bixbyite In2O3 [Ia-3], Hf on In's site next to interstitial O, charge -1, C1 symmetry, local vibrational mode: the highest of 5 | r2SCAN | vibration angle of the defect's O atom from a ⟨111⟩ direction 16 °